amorphous AlOF (a-AlOF), ligand transfer F* + SOCl2 → Cl* + SOFCl, which hands Cl to a top Al atom (originally bonded to 4 F and 2 O), 1.39 nm² cell | RPBE//r2SCAN+rVV10 (remark: not checked against measurements; includes a rearrangement after desorption; one site of one small amorphous model; the starting site has a lower form) | desorption energy of the product molecule: -1.08 eV
(100) surface of Si0.5Ge0.5 whose dimers each carry OH on silicon and H on germanium, on alternate sides of the row, etch step (*Ge)2(*GeH)Si(OH) + HF(g) + H2O(g) → (*Ge)(*GeH)SiF(OH) + *GeH + H2O(g) (HF breaking the Si-Ge back bond, with H2O as the proton's relay), at the Si that starts bonded to O at 1.66, Ge at 2.39, Ge at 2.39 and Ge at 2.46 Å, whose 2.39 Å bond breaks, 1.22 nm² cell | HSE06-D3(BJ)//r2SCAN+rVV10 with a ωB97M-V cluster correction (remark: not checked against measurements; a better way to the gas may need less; one random arrangement of the alloy) | desorption energy E_des of the volatile product: 0.56 eV
fluorinated rutile TiO2(110), with 5.2 terminal F and 5.2 bridging F per nm², etch step *TiF2 + *O + HF(g) + H2O(g) → *TiF2-F + *O-H + H2O(g) (HF splitting its H-F bond over TiF2 and O, with H2O as the proton's relay), at a site where one Ti atom starts bonded to O at 1.86, O at 1.90, O at 1.90, O at 2.02, F at 1.97, F at 1.97 Å, 1.15 nm² cell | HSE06-D3(BJ)//r2SCAN+rVV10 (remark: not checked against measurements; a better way to the gas may need less; sensitive to the slab's thickness; the product is barely a minimum; the surface is metastable, as it has a lower form) | desorption energy of the product molecule: 0.58 eV
Ge(100)-(2×1), with one SH and one H on each dimer, and every SH on the same side of the row, etch step (*Ge)2(*GeH)Ge(SH) + HF(g) + H2O(g) → (*Ge)(*GeH)GeF(SH) + *GeH + H2O(g) (HF breaking the Ge-Ge back bond, with H2O as the proton's relay), at a site where one Ge atom starts bonded to S at 2.26, Ge at 2.45, Ge at 2.46, Ge at 2.50 Å, 1.28 nm² cell | RPBE//r2SCAN+rVV10 (remark: not checked against measurements; a better way to the gas may need less) | desorption energy of the product molecule: -0.01 eV
β-Si3N4(0001) with surface group densities of 6.0 nm⁻² for NH2 and 6.0 nm⁻² for NH, etch step (*N)2(*NH)Si(OH) + H2O(g) + H2O(g) → (*N)(*NH)Si(OH)2 + *NH + H2O(g) (H2O breaking the Si-N back bond (to *N), with a second H2O as the proton's relay), 1.50 nm² cell | HSE06-D3(BJ)//r2SCAN+rVV10 with a ωB97M-V cluster correction (remark: not checked against measurements; a better way to the gas may need less) | desorption energy E_des of the volatile product: 0.32 eV
SiO2(101) surface (α-cristobalite) bearing 4.9 OH/nm² as single silanols, reaction O-Sb(OEt)2* + Sb(SiMe3)3 → O-Sb(OEt)(Sb(SiMe3)2)* + SiMe3(OEt) (ligand swap with a co-reactant; following O-H* + Sb(OEt)3 → O-Sb(OEt)2* + EtOH; the grafted Sb is bonded to one O of the surface), 1.63 nm² cell | RPBE//r2SCAN+rVV10 (remark: not checked against measurements; includes a rearrangement after desorption) | desorption energy E_des (gaseous product): -1.64 eV
uncovered GaAs (110) crystal face, etch step *Ga + *AsH2 + HF(g) → *Ga-F + AsH3(g) (HF turning AsH2 into AsH3; once the site has reacted with 2 HF), 1.35 nm² cell | rev-vdW-DF2//r2SCAN+rVV10 (remark: not checked against measurements; a better way to the gas may need less) | desorption energy E_des of the volatile product: 0.86 eV